Compound & Case & Method & Remark & Result \\
\hline
oxygen vacancy near the a-Al$_{2}$O$_{3}$/a-InGaZnO$_{4}$ interface & 1.4 Å into the amorphous Al2O3 from interface 2, total charge +2, reaction: H in the O vacancy + H on a nearby anion → the vacancy + H2 & HSE & one path at one site in one model; the end differs between HSE06 and r2SCAN; not checked against measurements & reverse activation energy 0.52 eV \\
O vacancy near the interface of a HfO$_{2}$ and SiO$_{2}$ bilayer on Si(001), HfO$_{2}$ outermost & 1.1 Å into the amorphous HfO2 from interface 2, the first interface of SiO2 with HfO2, total charge 0, reaction: the O vacancy + H2 → 2 H on its cations & r2SCAN+rVV10 & one path at one site in one model; the H2 is bound to the site; a doubtful saddle; no saddle lies above both ends; not checked against measurements & reverse activation energy 2.49 eV \\
regular O atom near the a-SiO$_{2}$/a-InGaZnO$_{4}$ interface (model 2) & 6.4 Å into the amorphous InGaZnO4 from interface 2, total charge +1, reaction: O-H → H on another O, sought towards the channel's middle & r²SCAN & one path at one site in one model; may include a change elsewhere in the stack; the products have a lower arrangement; not checked against measurements & reverse activation energy 0.52 eV; reaction energy -0.39 eV \\
regular gallium-oxygen bond near the interface of amorphous Al$_{2}$O$_{3}$ on amorphous InGa$_{3}$Zn$_{2}$O$_{8}$ & 0.9 Å into the amorphous InGa3Zn2O8 from interface 2, total charge 0, reaction: Ga-O + H2O → Ga-OH + H-O & HSE & one path at one site in one model; not checked against measurements & reverse activation energy 0.83 eV \\
Si dangling bond back-bonded to two Si and one O near the HfO$_{2}$/Si(001) interface & 0.4 Å into the Si from interface 1, the upper (001) face of Si against HfO2, total charge 0, reaction: Si-H → bare Si + H on a nearby anion & RPBE & one path at one site in one model; the products have a lower arrangement; the same calculation in HSE06 missed its lab check & reverse activation energy 0.07 eV; reaction energy 1.49 eV \\
α-cristobalite SiO2(101) with 4.9 single silanols per nm² & reaction O-SiMe2(NMe2)* + MeOH → O-SiMe2(OMe)* + HNMe2 (co-reactant's ligand exchange; following O-H* + SiMe2(NMe2)2 → O-SiMe2(NMe2)* + HNMe2; the grafted Si is bonded to one O of the surface), 1.63 nm² cell & RPBE//r2SCAN+rVV10 & r2SCAN+rVV10 missed its lab check on barriers; a higher saddle may lie on the way; the by-product is still bonded & activation energy of the reverse reaction starting from the adsorbed products 0.21 eV \\
H-terminated Ge(100)-(2×1) (one H per dimer atom) & etch step (*Ge)GeF3 + HF(g) + H2O(g) → *GeH + GeF4(g) + H2O(g) (HF breaking the last Ge-Ge back bond, with H2O as the proton's relay; once the site has reacted with 2 HF), 1.28 nm² cell & rev-vdW-DF2//r2SCAN+rVV10 & r2SCAN+rVV10 missed its lab check on barriers; may include the relief of strain in an etched pit & reverse barrier height measured from the adsorbed product state 0.95 eV \\
pristine anatase TiO$_{2}$(101) & etch step *TiCl + HCl(g) → *TiCl-Cl + H (on 1 O) (HCl splitting its H-Cl bond; once the site has reacted with 1 HCl), 1.16 nm² cell & r2SCAN+rVV10 & not checked against measurements; a higher saddle may lie on the way; other bonds change too; the product isn't quite the equation's; the saddle covers only a later part of the step; the saddle covers only part of the step & reverse activation energy 0.52 eV \\
a regular Si-O bond near the interface of HfO2/SiO2 on Si0.75Ge0.25(001) strained to Si & 0.5 Å into the amorphous SiO2 from interface 1, the upper (001) face of Si0.75Ge0.25 against SiO2, total charge 0, reaction: Si-O + NH3 → Si-NH2 + H-O & HSE & one path at one site in one model; may include a change elsewhere in the stack; the products have a lower arrangement; not checked against measurements & reverse activation energy 0.60 eV; reaction energy 2.49 eV \\
oxygen vacancy near the a-HfO$_{2}$/a-InGaZn$_{4}$O$_{7}$ interface & 6.7 Å into the amorphous InGaZn4O7 from interface 1, total charge +2, reaction: H in the O vacancy + H on a nearby anion → the vacancy + H2 & r²SCAN & one path at one site in one model; an end point may not be fully relaxed; may include a change elsewhere in the stack; not checked against measurements & reverse activation energy 0.37 eV \\
threefold-coordinated Ga atom with one dangling bond and three N neighbours, near the interface between SiO$_{2}$ and the polar faces of GaN & 0.7 Å into the GaN from interface 1, the Ga face, (0001), of GaN against SiO2, total charge 0, reaction: Ga-H + HF → Ga-F + H2 & r2SCAN+rVV10 & one path at one site in one model; the H2 is bound to the site; an end point may not be fully relaxed; more than one step, with one saddle converged; the path dips below its end; not checked against measurements & reverse activation energy 0.94 eV \\
amorphous Si2N2O with 1.7 NH2, 3.4 OH and 3.4 NH per nm² & etch step (*NH)(*O)SiF2 + HF(g) + H2O(g) → (*O)SiF3···*NH2 + H2O(g) (HF adding across the Si-N back bond, with H2O as the proton's relay; once the site has reacted with 1 HF), at the Si that starts bonded to F at 1.58, F at 1.60, O at 1.62 and N at 1.68 Å, 1.18 nm² cell & r2SCAN+rVV10 & this method missed its lab check on barriers; a lower path may exist; its edge-sharing tetrahedra may be unusually reactive; one patch of a glass that a learned potential made; one site of one small amorphous model; other bonds change too; the surface is metastable, as it has a lower form & reverse barrier height measured from the adsorbed product state 1.36 eV \\
Si dangling bond back-bonded to three C atoms near the SiO$_{2}$/4H-SiC(1-100) interface & 0.2 Å into the 4H-SiC from interface 1, total charge 0, reaction: Si• + H2 → Si-H + H & LC-ωPBE & one path at one site in one model; the end was held apart, and is no minimum; a doubtful saddle; no saddle lies above both ends; the same calculation in HSE06 missed its lab check & reverse activation energy 0.00 eV \\
Ge3≡Ge• dangling bond near the GeO$_{2}$/Ge(001) interface & 1.5 Å into the Ge from interface 2, total charge +1, reaction: Ge-H + H on an anion → bare Ge + H2 & r²SCAN & one path at one site in one model; not checked against measurements & reverse activation energy 0.11 eV \\
a-InGaZnO$_{4}$, surface OH number density = 6.9 per nm² & etch step *In + *OH + HF(g) → *In-F + H2O(g) (HF turning OH into H2O, with its F going to In), 1.16 nm² cell & RPBE//r2SCAN+rVV10 & not checked against measurements; a higher saddle may lie on the way; one patch of a glass that a learned potential made; the saddle covers only a later part of the step; the saddle covers only part of the step; the surface is metastable, as it has a lower form & E$_{a}$,rev (from the adsorbed products) 0.18 eV \\
threefold-coordinated Si atom with one dangling bond and three N neighbours, near the interface between Si$_{3}$N$_{4}$ and the polar faces of GaN & 5.1 Å into the amorphous Si3N4 from interface 2, the N face, (000-1), of GaN against Si3N4, total charge 0, reaction: Si• + HF → Si-F + H & r2SCAN+rVV10 & one path at one site in one model; a higher saddle may be missing; more than one step, with one saddle converged; not checked against measurements & reverse activation energy 0.51 eV \\
Si(110) with H termination away from the reaction site & reaction GeH4(g) → GeH3* + H* (dissociative adsorption; GeH3 goes to the Si atom and H to the Ge atom) at two bonded surface atoms (bare Si and bare Ge), 1.25 nm² cell & HSE06-D3(BJ)//r2SCAN+rVV10 with a ωB97M-V cluster correction & r2SCAN+rVV10 missed its lab check on barriers; a lower path may exist; one fragment hasn't reached its own site; other bonds change too & reverse activation energy 1.11 eV \\
oxygen vacancy near the a-HfO$_{2}$/a-InGa$_{3}$Zn$_{2}$O$_{8}$ interface & 2.6 Å into the amorphous InGa3Zn2O8 from interface 2, total charge +2, reaction: H in the O vacancy + H on a nearby anion → the vacancy + H2 & r²SCAN & one path at one site in one model; not checked against measurements & reverse activation energy 0.22 eV \\
Mo(110)-(2×1)-O surface (0.5 ML, threefold hollow sites) & reaction WF6 → WF5* + F* (dissociative adsorption), 1.12 nm² cell & RPBE//r2SCAN+rVV10 & r2SCAN+rVV10 missed its lab check on barriers; a structure isn't fully relaxed; other bonds change too & reverse activation energy 0.57 eV \\
a Si dangling bond (backed by three O) near the interface of SiO2 on Si0.75Ge0.25(110) strained to Si & 4.3 Å into the amorphous SiO2 from interface 2, total charge 0, reaction: Si• + H2 → Si-H + H & HISS & one path at one site in one model; the products have a lower arrangement; the same calculation in HSE06 missed its lab check & reverse activation energy 0.15 eV \\
threefold-coordinated Ga atom with one dangling bond and three N neighbours, near the interface between Al$_{2}$SiO$_{5}$ and GaN(0001) & 0.9 Å into the GaN from interface 1, the Ga face, (0001), of GaN against Al2SiO5, total charge 0, reaction: Ga• + H2 → Ga-H + H & RPBE & one path at one site in one model; the end was held apart, and is no minimum; the released atom ends up bonded, not free; not checked against measurements & reverse activation energy 0.18 eV; reaction energy 0.49 eV \\
hydroxylated monoclinic HfO$_{2}$(-111) with 2.3 terminal OH, 2.3 bridging OH and 2.3 H$_{2}$O per nm² & etch step *Hf + *OH + HF(g) + HF(g) → *Hf-F + HF(g) + H2O(g) (HF turning OH into H2O, with a second HF as the proton's relay), 1.31 nm² cell & HSE06-D3(BJ)//r2SCAN+rVV10 & not checked against measurements; a barrierless path may exist; a higher saddle may lie on the way; a lower path may exist; the product is barely a minimum; the saddle covers only a later part of the step; the saddle covers only part of the step & E$_{a}$,rev (from the adsorbed products) 0.06 eV \\
Si$_{3}$N$_{4}$(0001) (beta phase) with surface concentrations of 6.0 × 10¹⁴ F/cm² and 6.0 × 10¹⁴ NH/cm² & etch step (*N)SiF3 + *Si-F → *N-*Si + SiF4(g), where the two that stay were already bonded before the step (SiF4 leaving, with a neighbour's F; once the site has reacted with 2 HF), 1.50 nm² cell & r2SCAN+rVV10 & this method missed its lab check on barriers; a higher saddle may lie on the way; the product is barely a minimum; the saddle covers only part of the step & E$_{a}$,rev (from the adsorbed products) 0.02 eV \\
amorphous Ta2O5 with 4.7 OH per nm² & etch step *Ta + *OH + HF(g) → *Ta-F + H2O(g) (HF turning OH into H2O), at a site with one Ta that starts bonded to O at 1.88, O at 1.93, O at 1.98, O at 2.01, O at 2.02 and O at 2.14 Å, 1.27 nm² cell & r2SCAN+rVV10 & not checked against measurements; a higher saddle may lie on the way; one patch of a glass that a learned potential made; the saddle covers only a later part of the step; the saddle covers only part of the step; the surface is metastable, as it has a lower form & reverse barrier height measured from the adsorbed product state 0.35 eV \\